Sr2Ag2NiO2Se2 [I4/mmm] by PBEsol (remark: without LO-TO splitting) → highest optical phonon frequency at Γ 431 1/cm